Relaxed structures from a DFT study of Pd on Si's site in SiC (P63mc); 4H polytype, on the hexagonal site of Si

They can include metastable forms, forms that only their symmetry keeps from distorting, and reference structures, such as a clean host or a free molecule. Many lattices were held, and may come from another functional. Learned potentials proposed many of the starting structures, and made any amorphous part.

A supercell with the defect (80 C, 1 Pd and 79 Si atoms, charge -2), relaxed in HSE06:
160
Lattice="-6.1558 10.6622 0 7.6948 -2.6655 -10.0772 -12.3116 -5.3311 0" pbc="T T T"
Si -1.551 2.66 -10.057
Si -3.08 5.289 -10.072
Si -4.618 2.656 -10.048
C -6.156 -5.332 -8.192
C -3.076 -5.331 -8.192
C -7.696 -2.668 -8.192
C -4.616 -2.662 -8.196
C -1.533 -2.665 -8.195
C 1.543 -2.672 -8.191
C 4.616 -2.672 -8.194
C -9.237 0.001 -8.186
C -6.169 0 -8.196
C -3.071 0.004 -8.198
C 0.007 -0.005 -8.185
C 3.077 -0.004 -8.194
C -10.776 2.668 -8.186
C -7.703 2.66 -8.19
C -1.513 2.651 -8.152
C 1.545 2.662 -8.183
C -6.15 5.33 -8.196
C -3.075 5.339 -8.164
C 0.001 5.33 -8.186
C -4.647 2.645 -8.147
Si -6.156 -3.554 -7.558
Si -3.073 -3.551 -7.562
Si 0.003 -3.56 -7.561
Si -7.697 -0.891 -7.557
Si -4.619 -0.873 -7.577
Si -1.539 -0.889 -7.561
Si 1.54 -0.898 -7.56
Si 4.613 -0.897 -7.563
Si -9.239 1.78 -7.553
Si -3.079 1.78 -7.555
Si 3.081 1.772 -7.557
Si -7.687 4.437 -7.565
Si -4.615 4.433 -7.555
Si -1.538 4.436 -7.554
Si 1.537 4.44 -7.556
Si -0.003 7.107 -7.555
Si -4.617 -6.216 -7.549
Si -6.171 1.77 -7.54
Si 0.009 1.769 -7.541
Si -3.077 7.102 -7.55
C -7.709 -6.224 -5.683
C -9.236 -3.556 -5.662
C -6.161 -3.546 -5.675
C -3.072 -3.545 -5.684
C -10.775 -0.888 -5.659
C -7.703 -0.888 -5.663
C -4.624 -0.861 -5.71
C -1.543 -0.887 -5.665
C 1.533 -0.893 -5.664
C -12.314 1.783 -5.659
C -9.242 1.783 -5.657
C -3.076 1.78 -5.658
C -7.682 4.435 -5.691
C -4.615 4.441 -5.658
C -1.534 4.444 -5.655
C -10.774 4.453 -5.661
C -6.156 7.106 -5.665
C -3.08 7.109 -5.655
C -6.171 1.774 -5.65
C 0.007 1.772 -5.647
Si -4.61 -2.648 -5.058
Si -6.161 -5.32 -5.02
Si -10.769 -2.665 -5.032
Si -7.691 -2.667 -5.035
Si -1.544 -2.667 -5.039
Si -12.311 0.008 -5.035
Si -9.235 0.007 -5.036
Si -6.155 -0.002 -5.039
Si -3.087 0.001 -5.042
Si -0.004 -0.005 -5.034
Si 3.075 -0.003 -5.035
Si -13.854 2.673 -5.032
Si -10.776 2.685 -5.028
Si -7.698 2.675 -5.032
Si -4.622 2.663 -5.04
Si -1.537 2.666 -5.037
Si -9.221 5.345 -5.034
Si -6.156 5.327 -5.035
Si -3.077 5.33 -5.037
Si -4.619 7.994 -5.037
C -4.594 -2.469 -3.269
C -7.701 -2.662 -3.15
C -3.064 0.028 -3.151
C -12.493 5.247 -3.195
C -9.051 5.27 -3.23
C -7.683 8.003 -3.154
C -9.274 -5.323 -3.147
C -10.774 -2.657 -3.144
C -12.304 0.01 -3.146
C -9.236 0.008 -3.147
C -6.166 0.011 -3.149
C -0.011 0.004 -3.146
C -13.864 2.647 -3.145
C -10.775 2.683 -3.142
C -7.689 2.659 -3.144
C -4.614 2.664 -3.148
C -1.53 2.677 -3.146
C -6.116 5.335 -3.145
C -3.067 5.325 -3.147
C -4.616 7.998 -3.147
Si -10.788 -4.438 -2.519
Si -7.707 -4.449 -2.514
Si -12.307 -1.764 -2.519
Si -9.227 -1.77 -2.521
Si -6.133 -1.789 -2.538
Si -3.082 -1.776 -2.543
Si -13.85 0.888 -2.522
Si -10.768 0.91 -2.52
Si -7.69 0.894 -2.522
Si -4.616 0.883 -2.527
Si -1.542 0.9 -2.522
Si -15.39 3.561 -2.525
Si -12.326 3.574 -2.511
Si -9.227 3.588 -2.52
Si -6.153 3.56 -2.523
Si -3.076 3.552 -2.522
Pd -10.774 6.246 -2.507
Si -7.681 6.219 -2.527
Si -4.6 6.221 -2.521
Si -6.159 8.887 -2.521
C -10.78 -4.441 -0.621
C -12.311 -1.775 -0.624
C -9.231 -1.777 -0.624
C -6.147 -1.79 -0.632
C -13.851 0.885 -0.625
C -10.768 0.892 -0.624
C -7.687 0.883 -0.624
C -4.615 0.881 -0.627
C -1.542 0.886 -0.623
C -12.321 3.547 -0.614
C -15.395 3.554 -0.627
C -9.222 3.551 -0.62
C -6.15 3.552 -0.623
C -3.077 3.55 -0.624
C -13.86 6.212 -0.615
C -7.69 6.214 -0.62
C -4.611 6.22 -0.621
C -9.237 8.872 -0.634
C -6.157 8.885 -0.621
C -10.789 6.176 -0.389
Si -10.771 -2.665 -0.002
Si -7.685 -2.675 -0.01
Si -12.309 0.003 -0.004
Si -9.229 0 -0.006
Si -6.151 -0.02 -0.01
Si -3.082 -0.02 -0.01
Si -0.005 -0.001 0
Si -13.855 2.667 -0.006
Si -10.769 2.677 -0.009
Si -7.693 2.662 -0.004
Si -4.618 2.657 -0.006
Si -1.539 2.662 -0.002
Si -15.392 5.33 -0.002
Si -6.158 5.33 -0.002
Si -3.077 5.328 -0.003
Si -7.704 7.987 -0.009
Si -4.619 7.997 -0.002
